WC gives a neutral Se interstitial in Zn2SSe (Cm) (24-atom cell, from the pure elements) (remark: doubtful: it includes the strain energy of another functional's geometry) a formation energy of 2.7 eV. PBEsol predicts that Hf3Ni2Ge3 (Cmcm) has a density of states within about 0.4 eV of the Fermi level of 0.536 states/eV per atom, a shear modulus (Hill average) of 86.27 GPa, a Young's modulus (Hill average) of 221.0 GPa and a Poisson's ratio (Hill average) of 0.281. r2SCAN gives AuAg2In (P-3m1) a formation energy of 0.0 eV/atom. r2SCAN predicts that BaTiP2S8 (P-3) has a lattice constant a of 5.965 Å and a lattice constant c of 8.645 Å. LDA predicts that NiSn6Bi (110) (C2/m) (3.4-Å-thick slab) has a calculated band gap of 0.0 eV. PBEsol gives Au substituting for Rh in CeRhIn5 (P4/mmm) (1 in 4) (remark: doubtful) a net spin moment of the cell of 2.642 μB. PBEsol gives a neutral iron monovacancy (V_{Fe}) in FeGe2 (iron digermanide) (P42/mnm) (24-atom supercell) (remark: doubtful: the moment doesn't fit the electron count, so bands are partly filled on this k-mesh) a net spin moment of the cell of 0.721 μB and a largest spin moment on one atom of 0.173 μB. r2SCAN+D3(BJ) gives a neutral Pd vacancy (next to 8 Cu and 4 Pd) in Pd3Cu5 (Cmmm) (32-atom cell, Cu-rich) (remark: doubtful: it includes the strain energy of another functional's geometry) a formation energy of 1.5 eV. HSE06 gives VPd2Cu (P4/mmm) (remark: doubtful: it includes the strain energy of another functional's geometry) a formation energy of -0.2 eV/atom. r2SCAN gives Sc4NiCu3 (110) (P4/mmm) (9.0-Å-thick slab) a surface energy of 1.4 J/m2. r2SCAN gives Nb4O5 (P42/nmc) a density of states within about 0.4 eV of the Fermi level of 0.298 states/eV per atom. r2SCAN predicts that PtPd8As2 (C2/m) has a volume of 15 Å³/atom.